At the DFT-PBEsol level, Ta_Zr in orthorhombic Bi2Ni2ZrMg (space group Fdd2) (substitution level 1/4) shows a ΔE_sub of 2.00 eV. According to DFT (LDA), Cu substituting for Ti in C15 TiCo2 (space group Fd-3m) (1 in 8) (remark: doubtful: it includes the strain energy of another functional's geometry) has a ΔE_sub of 1.32 eV.